CoFe2Ni [P2/m, #10]; GGA-PBE; formation energy: 0.01 eV atom⁻¹
MnFe2Pd [P-6m2]; GGA-PBE (remark: doubtful); formation energy: 0.12 eV atom⁻¹
Mo4S2Se3Te3 [P3m1, #156]; PET-OMat-S (machine-learned potential) (remark: doubtful: it includes the strain energy of another functional's geometry); formation energy: -0.54 eV atom⁻¹
O7OsSr3Zr [I4mm, #107]; r2SCAN+rVV10 (remark: doubtful: it includes the strain energy of another functional's geometry); formation energy: -2.83 eV atom⁻¹
Zn6S3Te2Se [P31m]; PET-OMAD-S (machine-learned potential); formation energy: -0.60 eV atom⁻¹
Pd2Si [Fm-3m, #225]; r²SCAN; formation energy: -0.62 eV atom⁻¹ [measured: Pd2Si (P-62m): formation enthalpy -240 kJ/mol (298 K)]
As2Ga5PSb2 [Cm, #8]; GGA-PBE; formation energy: -0.25 eV atom⁻¹
BiNb2PS4 [P-3m1, #164]; revPBE (remark: doubtful: it includes the strain energy of another functional's geometry); formation energy: -0.56 eV atom⁻¹
Mn9PbPd2 [Imm2, #44]; GGA-PBE; formation energy: 0.16 eV atom⁻¹
HfSi4Ta3 [Pm, #6]; LDA; formation energy: -0.58 eV atom⁻¹
Hf3Ti2WN6 [Pm]; PET-OMat-S (machine-learned potential); formation energy: -1.49 eV atom⁻¹
Er2V3Sn5 [Cmc21]; GGA-PBE; formation energy: -0.11 eV atom⁻¹
Mg4TeO7 [F-43m]; MACE-MPA-0 (machine-learned potential); formation energy: -2.16 eV atom⁻¹
ordered Hf0.5Ti0.5C [Cm, #8]; r²SCAN; formation energy: -1.06 eV atom⁻¹
ordered MoSe0.25Te1.75 [P3m1, #156]; r²SCAN (remark: doubtful: it includes the strain energy of another functional's geometry); formation energy: -0.33 eV atom⁻¹
N3Ta2W [P-62m, #189]; GGA-PBEsol; formation energy: -1.04 eV atom⁻¹